Simulation summary

[r2SCAN+rVV10] tetragonal Bi4PtPd3Sr2 (P-4m2): Pt-site Vzz = 1.85 ×10²¹ V/m², electric field gradient asymmetry η at the platinum nucleus = 0.00
[r²SCAN] hexagonal SnAuPr (P63/mmc): Au-site Vzz = 32.2 ×10²¹ V/m², electric field gradient asymmetry η at the gold nucleus = 0.00, magnitude of the Au quadrupole coupling constant = 426 MHz, highest Au NQR frequency = 213 MHz
[r²SCAN] tetragonal PtPd12Fe3 (P4/mmm): Pt-site Vzz = -4.08 ×10²¹ V/m², electric field gradient asymmetry η at the platinum nucleus = 0.00
[r²SCAN] rhombohedral AuCuPt2Sc4 (R-3m): Au-site Vzz = -1.55 ×10²¹ V/m², electric field gradient asymmetry η at the gold nucleus = 0.00
[r2SCAN+rVV10] triclinic C18H14AuCl2PS (P-1): Au-site Vzz = 22.1 ×10²¹ V/m², electric field gradient asymmetry η at the gold nucleus = 0.58, magnitude of the Au quadrupole coupling constant = 292 MHz, highest Au NQR frequency = 154 MHz
[r²SCAN] rhombohedral Ir3RhK4Se8 (R-3m): Ir-site Vzz = 8.67 ×10²¹ V/m², electric field gradient asymmetry η at the iridium nucleus = 0.19, magnitude of the Ir quadrupole coupling constant = 171 MHz, highest Ir NQR frequency = 86.1 MHz
[r2SCAN+rVV10] monoclinic Sn3Hg2S8 (C2/m): Hg-site Vzz = 48.8 ×10²¹ V/m², electric field gradient asymmetry η at the mercury nucleus = 0.04, magnitude of the Hg quadrupole coupling constant = 457 MHz, highest Hg NQR frequency = 228 MHz
[r²SCAN] tetragonal IrRh3 (P4/mmm): Ir-site Vzz = 0.81 ×10²¹ V/m², electric field gradient asymmetry η at the iridium nucleus = 0.00, magnitude of the Ir quadrupole coupling constant = 15.9 MHz, highest Ir NQR frequency = 7.96 MHz
[r2SCAN+rVV10] triclinic AuTeBr8 (P-1): Au-site Vzz = 3.94 ×10²¹ V/m², electric field gradient asymmetry η at the gold nucleus = 0.75, magnitude of the Au quadrupole coupling constant = 52.1 MHz, highest Au NQR frequency = 28.4 MHz
[r²SCAN] tetragonal ZnIr2Sc (P4/mmm): Ir-site Vzz = -3.32 ×10²¹ V/m², electric field gradient asymmetry η at the iridium nucleus = 0.00
[r²SCAN] tetragonal Zn4Au2Ca (P42/mnm): Au-site Vzz = 31.7 ×10²¹ V/m², electric field gradient asymmetry η at the gold nucleus = 0.13
[r²SCAN] tetragonal AuPd6Mg2 (P42/mnm): Au-site Vzz = -12.0 ×10²¹ V/m², electric field gradient asymmetry η at the gold nucleus = 0.12
[r²SCAN] AgAu7In2Sb2 (C2/m): Ag-site Vzz = 0.27 ×10²¹ V/m²
[r²SCAN] tetragonal ZnIrTi2 (P4/mmm): Ir-site Vzz = 16.0 ×10²¹ V/m², electric field gradient asymmetry η at the iridium nucleus = 0.00
[r²SCAN] tetragonal HgFe13Pr6 (I4/mcm): Hg-site Vzz = 3.91 ×10²¹ V/m², electric field gradient asymmetry η at the mercury nucleus = 0.00, magnitude of the Hg quadrupole coupling constant = 36.6 MHz, highest Hg NQR frequency = 18.3 MHz
[r²SCAN] orthorhombic Zn10Au2Ca (Fmmm): Au-site Vzz = -13.9 ×10²¹ V/m², electric field gradient asymmetry η at the gold nucleus = 0.13
[r2SCAN+rVV10] monoclinic Hg2CaBr6 (C2/c): Hg-site Vzz = 17.4 ×10²¹ V/m², electric field gradient asymmetry η at the mercury nucleus = 0.39
[r²SCAN] orthorhombic Au2NbTa (Pmma): Ta-site Vzz = 4.43 ×10²¹ V/m², electric field gradient asymmetry η at the niobium nucleus = 0.18
[r²SCAN] tetragonal Pt4RhNi3 (I4/mmm): Pt-site Vzz = -4.29 ×10²¹ V/m², electric field gradient asymmetry η at the platinum nucleus = 0.51
[r²SCAN] Ag2Au2Zn5 (C2/m): Au-site Vzz = -5.03 ×10²¹ V/m², electric field gradient asymmetry η at the gold nucleus = 0.25, magnitude of the Au quadrupole coupling constant = 66.5 MHz, highest Au NQR frequency = 33.6 MHz
[r²SCAN] monoclinic UNiNaS4 (P21/m): Na-site Vzz = 0.32 ×10²¹ V/m², electric field gradient asymmetry η at the sodium nucleus = 0.87, magnitude of the Na quadrupole coupling constant = 0.814 MHz, highest Na NQR frequency = 0.456 MHz, Ni-site Vzz = 6.23 ×10²¹ V/m², electric field gradient asymmetry η at the nickel nucleus = 0.55
[r²SCAN] Pt2GaSn (P-6m2): Pt-site Vzz = -27.1 ×10²¹ V/m², electric field gradient asymmetry η at the platinum nucleus = 0.00
[r²SCAN] orthorhombic AuCa2Ba (Cmcm): Ba-site Vzz = -8.65 ×10²¹ V/m², electric field gradient asymmetry η at the barium nucleus = 0.27, magnitude of the Ba quadrupole coupling constant = 49.3 MHz, highest Ba NQR frequency = 25.0 MHz, Ca-site Vzz = -0.43 ×10²¹ V/m², electric field gradient asymmetry η at the calcium nucleus = 0.65
[r²SCAN] Sc6Ru5Au (Immm): Au-site Vzz = 5.14 ×10²¹ V/m², electric field gradient asymmetry η at the gold nucleus = 0.25, magnitude of the Au quadrupole coupling constant = 68.0 MHz, highest Au NQR frequency = 34.3 MHz